Calculated properties

| compound | space group | case | theory | remark | result |
|---|---|---|---|---|---|
| the reaction SiH4* + F* → SiH3* + HF* on Si/Ti-terminated C54-TiSi2(131) (axes a < b < c) | - | - | RPBE//rev-vdW-DF2 | not checked against measurements | reaction energy (each species adsorbed separately) 0.80 eV |
| Pd-In compound Pd₂In | Pnma, #62 | - | r2SCAN + Boltzmann transport | this method missed its lab check | phonon-limited resistivity at 673 K (along a) 52.0 μΩ cm; phonon-limited resistivity at 673 K (along b) 22.5 μΩ cm; phonon-limited resistivity at 673 K (along c) 16.6 μΩ cm; phonon-limited resistivity at 673 K (averaged over directions) 24.2 μΩ cm |
| the reaction SiHOC(CH3)(CHC(CH3)(O))* → acac* + SiH* on Ru(10-11) | - | acac: acetylacetonate | optB88-vdW//rev-vdW-DF2 | the same calculation in rev-vdW-DF2 missed its lab check | activation barrier from the adsorbed reactant 0.51 eV |
| nitrogen in-diffusion at Ti(0001) | - | 1.9 nitrogen atoms nm⁻², surface to subsurface (depth ≤ 2.15 Å), most stable site in each region | BEEF-vdW + harmonic transition-state theory on rescaled rev-vdW-DF2 geometries and vibrations | the same calculation in rev-vdW-DF2 missed its lab check; magnetic, but relaxed without spin | log10 of the rate constant in s⁻¹ (200 °C) 6.1; log10 of the rate constant in s⁻¹ (300 °C) 7.3; log10 of the rate constant in s⁻¹ (400 °C) 8.1 |
| monoclinic HfO2 | P21/c | Ti on Hf's site next to interstitial O, charge -1, spin 1/2, about C1 symmetry, nucleus: Hf with 7 O at 2.05 to 2.25 Å, 3.16 Å from the atom with the most spin | PBEsol on HSE06 geometries | this charge is never the stable one | net spin on the atom (in its Voronoi cell) -0.004 electrons |
| 4H-SiC | P63mc | Ru on Si's site, on the hexagonal site of Si, net spin 0 μB at charge 0 and 1 μB at charge -1 | DFT-HSE06 | - | mass-weighted displacement ΔQ between the charge states (0/-1) 0.57 amu^½ Å; largest displacement of an atom between the charge states (0/-1) 0.08 Å |
| MgZnO₂ (Pmc21) with 12.5% of the Zn sites occupied by Hf (2.6×10²¹ cm⁻³) | - | neutral dopants arranged periodically in an ordered alloy, fixed undoped r2SCAN cell, without spin-orbit interaction | DFT-r2SCAN | not checked against measurements; the host is distorted throughout the cell; one dopant per cell can't show mixed charge states | number of free carriers per dopant in the host's bands 0.00 |
| amorphous indium gallium zinc oxide with an atomic ratio of In:Ga:Zn = 2:3:1 | - | O atom (bonded to 1 In and 2 Ga; 3.92 Å from the defect) at an O vacancy holding one H (charge -1; as H on metal; the missing O was bonded to 3 In; nearest metals In at 1.8 Å, In at 2.3 Å, In at 2.5 Å, Zn at 2.9 Å and Ga at 3.0 Å) | DFT-r2SCAN | such values missed their lab check; a learned potential made the glass; metals trap two of the electrons, and in HSE06 such forms are almost never as stable as charge +1; the sign means little, as η is near 1 | quadrupole coupling C_Q of ¹⁷O 4.82 MHz; field-gradient asymmetry η 0.93 |
| LaCl3(10-10) | - | reaction La* + 3 Cl* + 2 HBr(g) → La vacancy + LaClBr2(g) + 2 HCl(g) at a top La atom (originally bonded to 8 Cl), 1.96 nm² cell | RPBE//r2SCAN+rVV10 | r2SCAN+rVV10 missed its lab check on which materials etch | overall reaction energy per atom removed 2.12 eV |
| missing oxygen atom in amorphous In-Ga oxide with an In-to-Ga atomic ratio of 1:2 | - | 180-atom supercell, sample 4 | HSE06 (relaxed in HSE06) | a learned potential made the glass; not checked against measurements; corrected for the glass's own relaxation | long-range migration barrier from the deepest site (charge +2) 1.52 eV |
| corundum (alumina) | - | technetium at the aluminum position, overall spin moment 2 μB when the defect charge is 0, 1 μB when it is -1 | DFT-HSE06 | such barriers missed their lab check, and real ones can be far lower | classical capture barrier from the configuration-coordinate curves (electron capture at charge 0) 0.60 eV; Marcus capture barrier (electron capture at charge 0) 0.58 eV |
| surface reaction Ir(MeNC(Me)NMe)(CO)₂(a) → Ir(CH₃NC(CH₃)NCH₂)(CO)₂(a) + H(a) on Ir(111) with a preadsorbed B density of 23.0 nm⁻² | - | 1.61 nm² cell, Me-amd: N,N'-dimethylacetamidinate | optB88-vdW//rev-vdW-DF2 | the same calculation in rev-vdW-DF2 missed its lab check on clean surfaces' barriers; the surface itself rearranges; the layer rearranges into a lower form than its reference; the search may have missed a lower arrangement of the layer; it binds differently on the clean surface | energy of the transition state less that on the clean surface, both relative to the gas 0.94 eV |
| an N dangling bond (backed by two Si) with added H near the interface of Si3N4 on the polar faces of Al0.25Ga0.75N | - | 1.8 Å into the amorphous Si3N4 from interface 2, the N face, (000-1), of Al0.25Ga0.75N against Si3N4 | DFT-HSE06 | one site in one model | net spin moment (charge state 0) 0.00 μB |
| hydroxylated hexagonal La2O3(0001), with 10.0 OH per nm² | - | O atom (in C3H8AlO2; bonded to H and Al; accepting an H bond from O) of the adsorbed product of the step O-AlMe(OiPr)* + H2O → O-Al(OH)(OiPr)* + CH4 (earlier: AlMe2(OiPr) monomer binds at O-H and loses Me as CH4), coverage 0.83 per nm² | PBEsol ΔSCF on r2SCAN+rVV10 geometries | its lab check passed, but had no case like this; one of several forms of this termination; the surface is metastable, as it has a lower form; the product may have lower forms; a little less sure, as it converged slowly | core-level O 1s binding energy (from the vacuum level of the adsorbate-free surface, calibrated to one measured line) 535.78 eV |
| (110)-oriented α-PdCl₂ | - | reaction Pd* + 2 Cl* + THF(g) → Pd vacancy + PdCl2(THF)(g) at a top Pd atom (originally bonded to 4 Cl), 1.55 nm² slab cell | r2SCAN+rVV10 | not checked against measurements | overall reaction energy per atom removed 3.98 eV |
| tetragonal germanium dioxide | - | gallium at the germanium position neighboring gallium at the germanium position, charge 0, spin 1, about Cs symmetry, nucleus: Ga with 6 O at 1.89 to 2.06 Å, part of the defect, 2.06 Å from the atom with the most spin | r2SCAN on HSE06 geometries | the isotropic part lacks core polarization; in a test radical the isotropic part was over 25% off the all-electron value | isotropic ⁶⁹Ga hyperfine coupling a -21.9 MHz; axial ⁶⁹Ga hyperfine coupling b (A∥ = a + 2b) 0.24 MHz |
| dissociation of adsorbed Al(CH₃CH(CH₂)CH₃)(CH₃O) into adsorbed Al(CH₃O) and adsorbed CH₃CH(CH₂)CH₃ on Al-terminated D023-ZrAl₃(110) | - | - | harmonic transition-state theory on rev-vdW-DF2 | this method missed its lab check on barriers | log10 of the forward rate constant in s⁻¹ (200 °C) 3.4; log10 of the forward rate constant in s⁻¹ (300 °C) 5.1; log10 of the forward rate constant in s⁻¹ (400 °C) 6.3; log10 of the backward rate constant in s⁻¹ (300 °C, per site at unit coverages) 11.3 |
| GaAlAs2 (P-4m2) with S on 3.12% of the As sites (6.8×10²⁰ cm⁻³) | - | ordered alloy, periodic array of neutral dopants, at the undoped r2SCAN lattice, no spin-orbit coupling | HSE06 on r2SCAN geometries | not checked against measurements; the sampled k-points may miss some valleys | Fermi level above the conduction band edge (undoped host with as many electrons in jellium) 0.395 eV |
| amorphous indium gallium zinc oxide with an atomic ratio of In:Ga:Zn = 2:1:3 | - | Ga atom (bonded to 4 O; 3.68 Å from the defect) at an O vacancy holding two H (charge +2; as one H on metal and a hydroxyl; the missing O was bonded to 2 In and 2 Zn; nearest metals In at 2.1 Å, In at 2.2 Å, Zn at 2.6 Å, Zn at 3.1 Å and Zn at 3.2 Å) | DFT-r2SCAN | not checked against measurements; a learned potential made the glass; without the cell's charged background, about 0.2 eV higher per unit of positive charge; with the core hole its sign may differ | initial-state Ga 1s binding-energy shift (relative to its element's mean in the defect-free film) -0.09 eV; initial-state Ga 1s binding-energy shift (relative to the same atom without the defect) 0.01 eV |
| gas-phase dissociation ScH(NEtMe)2 → Sc(NEtMe)2 + H | - | - | ωB97M-V//ωB97X-D3(BJ) | not checked against measurements | bond dissociation energy at 0 K 3.24 eV |
| amorphous ternary oxide containing gallium and zinc in a mole ratio of 2 to 1 | - | Ga atom (bonded to 4 O; to 5 O without the defect; 1.76 Å from the defect) at an O vacancy (charge 0; the missing O was bonded to 2 Ga and 1 Zn; nearest metals Ga at 1.4 Å, Zn at 1.7 Å, Ga at 1.8 Å, Zn at 3.3 Å and Ga at 3.5 Å) | LAK on r2SCAN geometries | such values missed their lab check; a learned potential made the glass | quadrupole coupling C_Q of ⁷¹Ga -8.5 MHz |
| gaseous SbCl2(NMe2) | - | name: dichloro(dimethylamido)antimony | binary-encounter-Bethe (BEB) theory on G0W0 levels//ωB97X-D3(BJ) | not checked against measurements | total electron-impact ionization cross section at 70 eV 19.7 Å²; total electron-impact ionization cross section at 100 eV 18.8 Å²; total electron-impact ionization cross section at 200 eV 14.5 Å²; total electron-impact ionization cross section at 500 eV 8.28 Å²; total electron-impact ionization cross section at 1000 eV 4.96 Å² |
| vacant O site with 2 neighboring Hf exchanged for 2 La near the boundary between an amorphous HfO₂ film and the underlying amorphous SiO₂ | - | 2.7 Å into the a-HfO₂ from interface 1 | HISS | one site in one model; includes a wider rearrangement of the stack; involves a charge at which the stack's own anions bond to each other; the same calculation in HSE06 missed its lab check | transition level above valence band of amorphous HfO2 (+2/0) 1.77 eV |
| a-SiCN:H with 21 at.% H (modeled as Si₄₆N₃₂C₂₆H₂₈) | - | reaction Si-H + H2 → Si-H + H2 of one molecule with one Si-H bond, minimum over the sampled bonds of this type | r2SCAN on r2SCAN+rVV10 geometries | barely checked against measurements; the glass is a bond-switching model; this glass's gap and easiest reactions may be those of defects; probably about 0.2 eV too low, to judge by coupled cluster on molecules | transition-state energy (relative to the free gas and the empty glass) 2.28 eV |
| amorphous phase of HfAl₂O₅ | - | one Ar atom, in the limiting constriction of one cell, whose centre lies 1.09 Å from the nearest atom of the undistorted network, shortest contact 2.43 Å for Ar···O | transition-state theory on r2SCAN+rVV10 | not checked against measurements; a learned potential made the glass; bonds of the glass change; one of the path's saddles is unconfirmed, so the barrier may be too low; uncertain by an order of magnitude or more; a real film may be far more permeable | log10 of the permeability in mol/(m s Pa) (that cell's, dilute gas, 25 °C) -108.0; log10 of the permeability in mol/(m s Pa) (that cell's, dilute gas, 200 °C) -73.4; log10 of the permeability in mol/(m s Pa) (that cell's, dilute gas, 400 °C) -55.9 |
| bare aluminum (111) substrate | - | band of the skeletal bend at C bonded to O and Ru (mixed with the symmetric Ru-C stretch of C bonded to O and Ru; skeletal bend at Ru bonded to three Al and six C; the highest in wavenumber of 3 such; 2 modes per cell) at the reacting site after the step Ru(dmbd)(CO)3 → Ru(dmbd)(CO)2* + CO* (dmbd = 2,3-dimethylbutadiene), 1.1 nm² per periodic cell | rev-vdW-DF2 | such values missed their lab check in r2SCAN+rVV10; the product may have lower forms | harmonic wavenumber (intensity-weighted mean) 511 cm-1 |
| one Ar atom on free-standing graphene with a Stone-Wales defect | - | - | RPBE-D3(0) on r2SCAN+rVV10 geometries | r2SCAN+rVV10 missed its lab check on the few such cases measured | adsorption energy (in its physisorption well, negative if bound) -0.082 eV |
| S on Si's site near the interface of pseudomorphic Si0.75Ge0.25 on Si(001) | - | Si side of interface 1, 2.1 Å in, site bound to 4 Si | HISS | one site in one model; shallow levels aren't counted | stable charge with the Fermi level at the VBM of Si0.75Ge0.25 2 e; stable charge with the Fermi level at the CBM of Si0.75Ge0.25 0.00 e |
| amorphous ternary oxide containing gallium and zinc in a mole ratio of 1 to 1 | - | O atom (neighbours Ga at 1.81 Å (which has 4 O), Ga at 1.84 Å (4 O), Zn at 2.11 Å (4 O); 3.52 Å from the defect) at an O vacancy (charge +2; the missing O was bonded to 2 Ga and 1 Zn; nearest metals Zn at 2.5 Å, Ga at 2.9 Å, Ga at 2.9 Å, Zn at 2.9 Å and Ga at 3.1 Å) | r2SCAN with a full core hole | such values missed their lab check; a learned potential made the glass; includes a lasting rearrangement of the glass | shift of the onset of the O K-edge absorption (relative to the same atom without the defect) -0.93 eV; shift of the centroid of the O K-edge absorption (relative to the same atom without the defect) -0.29 eV |
| In-substituted ZnTe (F-43m, 1.56% In occupancy on the Zn site, 2.8×10²⁰ cm⁻³) | - | periodic doping, neutral charge state, lattice vectors held at pristine r2SCAN+rVV10 values, SOC off | DFT-r2SCAN | not checked against measurements; its carriers are neither clearly free nor bound | magnetic moment per dopant 0.91 μB; magnetic moment on In 0.25 μB; magnetic moment on In's neighbors 0.39 μB |
| adsorbate-free β-Si₃N₄(0001) | - | N atom (bonded to 2 C and Si, and to Si of the surface; one of 2 alike) of intact adsorbed SiMe2(NMe2)2, adsorption density 0.67 nm⁻² | PBEsol ΔSCF on r2SCAN+rVV10 geometries | not checked against measurements; the surface is metastable, as it has a lower form; at best metastable, as a reacted form is lower | core-level N 1s binding-energy shift (relative to N bonded to 2 C and Si in gaseous SiMe2(NMe2)2) 2.06 eV |
| GaN(101̄0) (clean surface) | - | Si atom (in H4Si2; bonded to 2 H and Si, and to N of the surface; one of 2 alike) of reacted Si2H6 (split into H4Si2 (on N) and 2 × H (on Ga)), adsorption density 1.01 nm⁻² | r2SCAN ΔSCF on r2SCAN+rVV10 geometries | not checked against measurements; other products may be lower | core-level Si 2p3/2 binding-energy shift (relative to Si bonded to 3 H and Si in gaseous Si2H6) -0.54 eV; initial-state part of the Si 2p3/2 shift (relative to Si bonded to 3 H and Si in gaseous Si2H6) 1.37 eV; final-state (screening) part of the Si 2p3/2 shift (relative to Si bonded to 3 H and Si in gaseous Si2H6) -1.91 eV |